Calculated properties

r2SCAN gives a Zn atom (bonded to 4 O; 2.52 Å from the defect) at interstitial H (charge +1; as a hydroxyl; nearest metals Zn at 2.5 Å, Zn at 2.5 Å, Zn at 2.6 Å, Zn at 2.8 Å and Zn at 2.9 Å) in non-crystalline Ga-Zn oxide of metal composition Ga:Zn = 1:5 (remark: not checked against measurements; a learned potential made the glass; includes a lasting rearrangement of the glass; without the cell's charged background, about 0.2 eV higher per unit of positive charge; with the core hole its sign may differ) a ΔE_B(Zn 1s, initial state) with respect to the pristine-film Zn average of 0.27 eV and an initial-state chemical shift of the Zn 1s XPS binding energy from the same atom's defect-free value of 0.14 eV.

HSE06 gives a complex of a Zn substitutional on Ga and the Li interstitial in β-gallium(III) oxide (No. 12) (charge +1, spin 1/2, on the Ga site with 4 O at a mean 1.84 Å, about C1 symmetry, nucleus: Ga with 6 O at 1.92 to 2.08 Å, 2.01 Å from the atom with the most spin) a ⁶⁹Ga quadrupole coupling constant of 11.4 MHz, an EFG asymmetry (V_xx − V_yy)/V_zz of 0.55, a net spin within the atom's Voronoi cell of -0.005 electrons, a s-orbital spin population in the atom's PAW sphere of -0.003 electrons, a site-projected net spin of p character (PAW sphere) of -0.005 electrons and a d-orbital spin population in the atom's PAW sphere of 0.001 electrons.